First-principles data

Si vacancy near the SiO2 interface with fully relaxed (001)-oriented Si0.25Ge0.75, layer: amorphous SiO2, distance from interface 1: 0.2 Å, bonded atoms: 2 O + 2 Si by DFT-HSE06 (remark: one site in one model; the defect moves or rebonds away from this site; includes a wider rearrangement of the stack; not converged with the cell's size; this method missed its lab check) → transition level above valence band of Si0.25Ge0.75 (0/-2) 0.77 eV, transition level below conduction band of Si0.25Ge0.75 (0/-2) 0.06 eV, transition level above valence band of amorphous SiO2 (0/-2) 5.12 eV, transition level below conduction band of amorphous SiO2 (0/-2) 2.35 eV